DFT results

A (001)-oriented surface of GeSiO4 (No. 5) (19.0-Å-thick slab) was studied in HSE06@PBE, where its conduction band minimum below the vacuum level equals 4.43 eV.

Within PET-OMat-S+D3(BJ) (machine-learned potential), Zn_In in corundum-type indium sesquioxide (1 out of 12) is found to have a substitutional energy of 2.15 eV.

Within PBEsol, CrGaS2Br2 (Pmm2) is found to have a magnetic moment per atom of 0.50 μB per atom.

A (001)-oriented surface of C54 titanium disilicide (No. 70) (8.5-Å-thick slab) was studied in PBE (remark: doubtful: it includes the strain energy of another functional's geometry), where its surface energy σ equals 1.93 J/m².

Fe_Ni in CoNiO2 (No. 166) (1 out of 7) was studied in PBE, where its cell parameter a equals 2.908 Å, its lattice parameter c equals 15.27 Å, its mean dopant-site bond length (CN = 6) equals 2.088 Å and its ΔV/V (per-atom volumes) equals 0.582 %.

Within PBEsol, Al substituting for Si in CuGa2SiN4 (P-6m2) (1 in 4) is found to have a density of electronic states g(E) within roughly 0.4 eV on either side of the Fermi level of 0.227 states/eV per atom.

Within PET-OMat-S+D3(BJ) (machine-learned potential), HfZrO4 (I41/a) is found to have an atomic volume of 11.2 Å3/atom.

AlPb2NbO6 (No. 25) was studied in PBE, where its cell parameter a equals 3.959 Å, its b equals 7.879 Å and its lattice parameter c equals 4.051 Å.